Calculated properties

formula  space group  case  theory  remark  result
dried amorphous SiO2, with strained, exposed Si and 1.4 free OH per nm²  -  surface Si atom (bonded to 4 O, and to C of the adsorbate; 1.5 Å below the adsorbate-free surface's top heavy atom) beside intact adsorbed pyrrole, coverage 0.69 per nm²  r2SCAN+rVV10  one small patch, and a learned potential made the glass; the surface is metastable, as it has a lower form  minimum Si–O bond length 1.70 Å; maximum bond distance r_max(Si–O) 1.75 Å; bond length between surface Si and adsorbate C 2.05 Å
subsurface N interstitial in Ru(0001)  -  energetically most favourable site 2.15–4.3 Å into the slab, at 1.7 N atoms per square nanometre  rev-vdW-DF2  -  vertical position of N above the clean surface's outermost atoms -3.08 Å; N–Ru NN distance 2.01 Å; Bader charge on N -1.03 e
bare RuAl(110) surface  -  N atom (bonded to H, and to Al and 2 Ru of the surface) of intact adsorbed NH, 1.00 nm⁻² coverage  r2SCAN ΔSCF on r2SCAN+rVV10 geometries  its lab check passed, but had no case like this  N 1s core-level binding energy relative to E_F (calibrated against one experimental peak) 397.10 eV
baddeleyite (zirconia)  -  Ge_{Zr} center, charge +1, spin 1/2, about C1 symmetry, nucleus: Zr with 7 O at 2.02 to 2.29 Å, 2.14 Å from the atom with the most spin  PBEsol on HSE06 geometries  the isotropic part is numerically unsure by about 3 MHz; the isotropic part lacks core polarization  ⁹¹Zr isotropic hyperfine coupling constant 9.35 MHz
a-InGaZnO (In:Ga:Zn = 1:4:1)  -  H atom (neighbours Ga at 1.54 Å (which has 3 O); nearest O at 2.31 and 2.63 Å) at an O vacancy holding one H (charge -1; as H on metal; the missing O was bonded to 1 In and 2 Ga; nearest metals Ga at 1.5 Å, In at 1.6 Å, Ga at 2.3 Å, Ga at 3.3 Å and Zn at 3.6 Å)  LAK on r2SCAN geometries  such values missed their lab check, which had only other elements; a learned potential made the glass; metals trap two of the electrons, and in HSE06 such forms are almost never as stable as charge +1  C_Q (e²qQ/h) of ²H 0.083 MHz; quadrupolar asymmetry 0.08
aqueous cleavage of the Si-C bond of Si(OH)3-CH2Cl (a cluster model of a low-k film, as made or after a plasma) by HF  -  3 additional explicit H₂O, etchant at 1 mol L⁻¹, associative reaction path  ωB97M-V/SMD//B3LYP-D4  this method missed its lab check  gas-phase electronic energy term in the Gibbs free energy barrier ΔG‡ at 25 °C 74.2 kJ/mol; implicit-solvent correction to the activation free energy at 25 °C 13.4 kJ/mol; ΔZPE‡ at 25 °C 6.7 kJ/mol; thermal enthalpy correction to ΔG‡ (excluding ZPE) at 25 °C -2.0 kJ/mol; activation entropy term −TΔS‡ at 25 °C 54.5 kJ/mol
Si-substituted Pca2₁ HfO₂, 3.12% of cation sites  -  zero stress, one Hf₃₁SiO₆₄ special quasirandom structure (SQS)  HSE06 on r2SCAN+rVV10 geometries  not checked against measurements  calculated energy band gap (counting any defect levels) 6.07 eV
freestanding (0001)-oriented film of wurtzite GaN (P63mc, 4 cation layers thick)  -  2×2 surface unit cell, area 35 Å², 3 F⁻ added to the positively charged face and an equal number of H⁺ to the negatively charged face  r2SCAN+rVV10  not checked against measurements; sensitive to the arrangement of H  vacuum level on the side the polarization points toward minus that on the opposite side 3.20 eV
amorphous In-Ga-Zn oxide (In:Ga:Zn = 2:1:1)  -  Ga atom (bonded to 4 O; 3.44 Å from the defect) at interstitial H (charge -1; as H on metal; nearest metals In at 1.9 Å, In at 1.9 Å, In at 2.9 Å, Zn at 3.3 Å and Ga at 3.4 Å)  DFT (r2SCAN)  such values missed their lab check; a learned potential made the glass; usually not the lowest form at this charge  C_Q (e²qQ/h) of ⁷¹Ga 16.0 MHz; quadrupolar asymmetry 0.70
c-silicon  -  (V_{Si} + Fᵢ) complex, q = -1, point group Cs  DFT (r2SCAN)  the ground state's spin is unsure  bond length r(F–Si) at the defect centre (64-site cell, one-point Brillouin-zone sampling) 1.627 Å; total spin moment m_spin 2 μB
beta-gallium oxide  -  Cu_{Ga} center, charge +1, spin 3/2, on the Ga site with 6 O at a mean 2.00 Å, about Cs symmetry, nucleus: Ga with 4 O at 1.82 to 1.89 Å, 3.4 Å from the atom with the most spin, mean of 2 alike  hybrid DFT (HSE06)  the isotropic part lacks core polarization  ⁶⁹Ga A-tensor eigenvalue of least magnitude -14.7 MHz; ⁶⁹Ga principal hyperfine coupling constant (second largest in magnitude) -16.1 MHz; largest-magnitude principal value of the ⁶⁹Ga hyperfine tensor -16.9 MHz
InGaZnO4  P2/m  interstitial Ag, with its cations ordered, in the lowest form on its migration path  hybrid DFT (HSE06)  a rival form or path lies close; not checked against measurements  relaxation volume ΔV_rel of the +1 charge state, Fermi energy at the valence band edge 23.2 Å^3; relaxation volume for q = +1, E_F at the CBM 26.9 Å^3
tellurium–cesium neutral-atom pair in isolation  -  zero of energy at infinitely separated atoms, lowest electronic state obtained  scalar-relativistic r2SCAN  not checked against measurements  V(r = 1.4 Å) 78.73 eV; V(r = 1.5 Å) 55.92 eV; V(r = 1.6 Å) 39.43 eV; V(r = 1.8 Å) 19.53 eV; V(r = 2 Å) 9.033 eV; V(r = 2.2 Å) 3.458 eV
dissociation of adsorbed CH₃CCH into adsorbed CH₂CCH and H on the N/Ti-terminated TiN(100) surface  -  -  rev-vdW-DF2  not checked against measurements  reaction energy relative to isolated adsorbed species, without coadsorbate interactions 0.16 eV
alpha-alumina  R-3c  Sn_{Al} center, charge 0, spin 1/2, about C3 symmetry, nucleus: Sn with 6 O at 2.07 to 2.21 Å, part of the defect and with the most spin  hybrid DFT (HSE06)  this charge is never the stable one; the isotropic part lacks core polarization  smallest-magnitude principal value of the ¹¹⁹Sn hyperfine tensor -24556 MHz; A(¹¹⁹Sn) principal value (middle in magnitude) -24556 MHz; largest-magnitude ¹¹⁹Sn A-tensor principal component -24753 MHz
SiO₂ etching by aqueous HF₂⁻ plus NH₄⁺ (cluster Si(OSiH₃)₂(OH)-OSiH₃, Si-O bond broken)  -  3 extra explicit H2O, [preassociated etchant] = 1 M, associative mechanism  LC-ωPBE-D3(BJ)/SMD//B3LYP-D4  this method missed its lab check  Gibbs energy ΔG of the post-reactive complex relative to the reactants at infinite separation (25 °C) 26.0 kJ/mol
an isolated pair of neutral C and Ar atoms  -  lowest electronic state found, relative to the separate atoms  scalar-relativistic MP2  not checked against measurements  V(r = 2.4 Å) 0.091 eV
elementary step HCOOH* → COOH* + H* on CH₂CHCH₂-covered Mo(110) with 2.7 preadsorbed CH₂CHCH₂ per nm²  -  1.12 nm² of surface per periodic cell  harmonic transition-state theory on r2SCAN+rVV10//rev-vdW-DF2  the same calculation in rev-vdW-DF2 missed its lab check on clean surfaces' barriers; any barrier to entering the layer is left out  log10 γ (reaction probability per gas-phase collision with the surface, no blocking by the layer, 300 °C) 0.0
process CFBr₂(g) + e⁻ → CFBr(g) + Br⁺(g) + 2e⁻  -  -  PBE0-D3(BJ)//ωB97X-D3(BJ)  not checked against measurements  thermochemical threshold E_th(0 K) 13.93 eV
nickel monoaluminide  Pm-3m  Bᵢ center  PBEsol + defect scattering theory  not checked against measurements  residual resistivity per atomic percent in the dilute limit 6.63 μΩ cm per at.%
Au-for-Cu substitution in amorphous Cu₅₀Ta₅₀  -  averaged over sites  DFT (r2SCAN)  not checked against measurements; a learned potential made the glass; only 2 sites gave a value  E_sub (vs. bulk Au and bulk Cu) 0.00 eV
lead sulfide  Fm-3m  cleavage fracture on (100) planes  DFT (r2SCAN)  this method missed its lab check; may depend on the slab's thickness; leaves out plastic flow and lattice trapping  Griffith fracture toughness K_Ic (min. over crack front orientations) 0.206 MPa m^0.5; Griffith K_Ic for the toughest crack-front direction 0.208 MPa m^0.5
HfO2  Pca21  vacancy of O next to a vacancy of O, charge +1, spin 1/2, on the O site with 3 Hf at a mean 2.10 Å and the O site with 4 Hf at a mean 2.18 Å, about C1 symmetry  r2SCAN on HSE06 geometries  the electron may be partly the host's own  total spin-up minus spin-down population of the Hf atoms 0.68 electrons; total spin-up minus spin-down population of the O atoms 0.32 electrons
free-standing (101) slab of tetragonal (P42/nmc) HfO₂ with 6 cation layers  -  indexed on a 3.6 × 3.6 × 5.2 Å cell, bare, doped with 1 Al for Hf and 1 F for O per 45 Å² cell, dopants in the outermost cation layer  r2SCAN+rVV10  not checked against measurements; the doped film is only metastable  solution energy (taking up corundum and HF and giving off monoclinic HfO2 and H2O) -0.950 eV per Al; change in vacuum-level offset upon doping (face nearer the dopants minus far face) 0.11 eV